a-Na2Si2O5, reaction Na-O + NH3 → Na-NH2 + H-O of one molecule with one Na-O bond, at one typical 2.33 Å bond of the attacked NaO5 unit, leaving-group O attached to 1 Si and 3 Na, its other bonds at 94°, 101° and 113° to this one by r²SCAN on r²SCAN+rVV10 geometries (remark: barely checked against measurements; a learned potential made the glass; other bonds change too; probably about 0.2 eV too low, to judge by coupled cluster on molecules; the search is unsure in glasses with a metal; the attacked bond doesn't fully break) => energy of the activated complex relative to the free gas and the bare glass 2.04 eV, barrier to reaction from the molecule's energetically most favourable state beside the bond 2.17 eV
α-cristobalite SiO2(101) with 4.9 NH2 per nm², etch step (*O)SiF3 + HF(g) + HF(g) → *OH + HF(g) + SiF4(g) (HF breaking the last Si-O back bond, with a second HF as the proton's relay; once the site has reacted with 2 HF), 1.63 nm² cell by rev-vdW-DF2//r²SCAN+rVV10 (remark: r2SCAN+rVV10 missed its lab check on barriers; a higher saddle may lie on the way; a lower path may exist; the surface is metastable, as it has a lower form) => E(TS) − E(separated reactants) 0.30 eV, reverse activation energy relative to the adsorbed products 1.21 eV
a-InGaZnO4, reaction Zn-O + H2 → Zn-H + H-O of one molecule with one Zn-O bond, at one typical 2.05 Å bond of the attacked ZnO5 unit, leaving-group O attached to 2 In and 2 Zn, its other bonds at 94°, 101° and 118° to this one by PBE0-D3(BJ) on r²SCAN+rVV10 geometries (remark: barely checked against measurements; a learned potential made the glass; probably about 0.2 eV too low, to judge by coupled cluster on molecules; the search is unsure in glasses with a metal; reducing the cations instead may be far more favourable) => energy of the activated complex relative to the free gas and the bare glass 1.58 eV, barrier to reaction from the molecule's energetically most favourable state beside the bond 0.39 eV
a-MgSiO3, reaction Mg-O + H2 → Mg-H + H-O of one molecule with one Mg-O bond, at one representative 2.21 Å Mg–O bond, attacked Mg coordinated by 5 O, leaving O by 2 Si and 1 Mg at 90° and 120° to that bond by PBE0-D3(BJ) on r²SCAN+rVV10 geometries (remark: barely checked against measurements; a learned potential made the glass; other bonds change too; probably about 0.2 eV too low, to judge by coupled cluster on molecules; the search is unsure in glasses with a metal; the highest of 2 saddles) => energy of the activated complex relative to the free gas and the bare glass 2.53 eV, barrier to reaction from the molecule's energetically most favourable state beside the bond 2.58 eV
otherwise H-terminated InN(0001), reaction SiH2(g) + NH2* → NH(SiH3)* (insertion in a surface bond) at a surface In atom, H coverage of 3/4 monolayer, adjacent In-H group, surface supercell of 1.30 nm² by RPBE//r²SCAN+rVV10 (remark: not checked against measurements; a higher saddle may lie on the way; a structure isn't fully relaxed; the surface rearranged as it relaxed) => apparent activation energy (TS relative to the separated reactants) 0.07 eV
amorphous Si40O70 cell representing SiOₓ at x = 1.75, reaction Si-O + H2 → Si-H + H-O of one molecule with one Si-O bond, for a single 1.65 Å bond selected for its low transition-state energy, attacked Si coordinated by 2 O and 2 Si, leaving O by 2 Si, Si–O–Si angle 146° by r²SCAN+rVV10 (remark: barely checked against measurements; the glass is a bond-switching model; probably about 0.2 eV too low, to judge by coupled cluster on molecules) => energy of the activated complex relative to the free gas and the bare glass 1.81 eV, barrier to reaction from the molecule's energetically most favourable state beside the bond 1.91 eV
amorphous Si44O66 cell representing SiOₓ at x = 1.5, reaction Si-O + H2 → Si-H + H-O of one molecule with one Si-O bond, scission of a representative 1.6 Å bond, with 4 O around the attacked silicon and 2 Si subtending 156° at the leaving oxygen by r²SCAN on r²SCAN+rVV10 geometries (remark: barely checked against measurements; the glass is a bond-switching model; probably about 0.2 eV too low, to judge by coupled cluster on molecules; the attacked bond doesn't fully break; a higher saddle may lie on the way) => energy of the activated complex relative to the free gas and the bare glass 2.64 eV, barrier to reaction from the molecule's energetically most favourable state beside the bond 2.34 eV
a-Al2SiO5, reaction Al-O + H2 → Al-H + H-O of one molecule with one Al-O bond, at a typical 1.76 Å bond making Al–O–Al angles of 114° and 128°, target Al bonded to 4 O, leaving O to 3 Al by r²SCAN on r²SCAN+rVV10 geometries (remark: barely checked against measurements; a learned potential made the glass; probably about 0.2 eV too low, to judge by coupled cluster on molecules; the search is unsure in glasses with a metal; the attacked bond doesn't fully break; a higher saddle may lie on the way) => energy of the activated complex relative to the free gas and the bare glass 2.65 eV, barrier to reaction from the molecule's energetically most favourable state beside the bond 2.56 eV
amorphous GeS2, reaction Ge-S + NH3 → Ge-NH2 + H-S of one molecule with one Ge-S bond, lowest found in a search over such bonds by r²SCAN+rVV10 (remark: barely checked against measurements; a learned potential made the glass; probably about 0.2 eV too low, to judge by coupled cluster on molecules; the attacked bond doesn't fully break) => energy of the activated complex relative to the free gas and the bare glass -0.29 eV
a-Si2N2O, reaction Si-N + H2S → Si-SH + H-N of one molecule with one Si-N bond, for a single 1.72 Å bond selected for its low transition-state energy, attacked Si coordinated by 1 O and 3 N, leaving N by 3 Si at 87° and 122° to that bond by r²SCAN on r²SCAN+rVV10 geometries (remark: barely checked against measurements; a learned potential made the glass; probably about 0.2 eV too low, to judge by coupled cluster on molecules; the attacked bond doesn't fully break) => energy of the activated complex relative to the free gas and the bare glass 1.63 eV, barrier to reaction from the molecule's energetically most favourable state beside the bond 0.87 eV
silicon-rich a-SiN:H ([H] = 13 at.%, cell composition Si52N56H16), reaction Si-H + HCl → Si-Cl + H2 of one molecule with one Si-H bond, lowest obtained in a survey of bonds of the same type by rev-vdW-DF2 on r²SCAN+rVV10 geometries (remark: barely checked against measurements; the glass is a bond-switching model; probably about 0.2 eV too low, to judge by coupled cluster on molecules; the molecule may have easier ways to react) => energy of the activated complex relative to the free gas and the bare glass 0.07 eV
Si(100)-(2×1):I with one I on each dimer atom, etch step F(g) → F (on its neighbour Si), with none of the surface's bonds parted (the first reaction of F• near the Si-Si dimer bond of (*Si)2(*SiI)SiI), cell area 1.18 nm² by HSE06-D3(BJ)//r²SCAN+rVV10 (remark: this method missed its lab check on barriers; a barrierless path may exist; a higher saddle may lie on the way; another bond may react more easily; includes the strain of a crowded layer; its electronic state is in doubt; semilocal DFT tends to lower or remove radicals' barriers; the etchant has already bound at the start; the path was followed in a higher electronic state; the saddle covers only a later part of the step; the saddle may be that of another motion) => energy of the transition state relative to the isolated reactants -2.03 eV
phosphosilicate glass (P/Si molar ratio 0.125, simulated as Si32P4O74), reaction P=O + H2 → P(H)-OH of one molecule with one P=O bond, at one 1.45 Å bond chosen for a low-energy saddle point, where the P under attack has 4 O neighbours and the O of the double bond has 1 P by PBE0-D3(BJ) on r²SCAN+rVV10 geometries (remark: barely checked against measurements; the glass is a bond-switching model; other bonds change too; probably about 0.2 eV too low, to judge by coupled cluster on molecules; the highest of 2 saddles; a higher saddle may lie on the way) => energy of the activated complex relative to the free gas and the bare glass 1.62 eV, barrier to reaction from the molecule's energetically most favourable state beside the bond 1.48 eV
a-GeSe, reaction Ge-Se + H2O → Ge-OH + H-Se of one molecule with one Ge-Se bond, attack on the Ge of an GeSe3 unit at one 2.52 Å bond chosen for a low saddle point, leaving Se shared by 2 Ge with a bridging angle of 89° by r²SCAN+rVV10 (remark: barely checked against measurements; a learned potential made the glass; probably about 0.2 eV too low, to judge by coupled cluster on molecules; the attacked bond doesn't fully break; a higher saddle may lie on the way) => energy of the activated complex relative to the free gas and the bare glass 0.47 eV, barrier to reaction from the molecule's energetically most favourable state beside the bond 0.86 eV
a-Y2O3, reaction Y-O + NH3 → Y-NH2 + H-O of one molecule with one Y-O bond, at one representative 2.16 Å Y–O bond, attacked Y coordinated by 6 O, leaving O by 4 Y at 87°, 100° and 105° to that bond by r²SCAN+rVV10 (remark: barely checked against measurements; a learned potential made the glass; other bonds change too; probably about 0.2 eV too low, to judge by coupled cluster on molecules; the search is unsure in glasses with a metal; the attacked bond doesn't fully break; includes a lasting rearrangement of the glass) => energy of the activated complex relative to the free gas and the bare glass 1.55 eV
hydrogenated amorphous silicon carbide (SiC:H) with 42% H (modelled as Si40C44H60), reaction Si-C + HBr → Si-Br + H-C of one molecule with one Si-C bond, at one 1.9 Å bond picked for a low transition state, with the attacked Si bonded to 4 C, and the leaving C to 4 Si at angles of 84°, 104° and 136° to the bond by PBE0-D3(BJ) on r²SCAN+rVV10 geometries (remark: barely checked against measurements; the glass is a bond-switching model; probably about 0.2 eV too low, to judge by coupled cluster on molecules; the highest of 2 saddles) => energy of the activated complex relative to the free gas and the bare glass 0.37 eV